Simulation summary

[r2SCAN molecular dynamics] InGaZnO₄, recoil event initiated on the oxygen sublattice, layered Ga/Zn-ordered phase, axes b < a < c, first shell 3 In and 1 Zn, N = 182, 0 K, initial velocity ~3° off [-100], 30° from the nearest neighbour bond, In atom 1.9 Å along the track at 1.1 Å impact parameter, one trajectory, recoil energy 17.2 eV (remark: may be off, as a trajectory didn't conserve energy well): PKA displacement at t = 3.12 fs = 0.44 Å, PKA displacement at t = 3.91 fs = 0.55 Å, PKA displacement at t = 5.5 fs = 0.75 Å, PKA displacement at t = 9.03 fs = 1.07 Å, PKA displacement at t = 12.33 fs = 1.29 Å, PKA displacement at t = 18.9 fs = 1.72 Å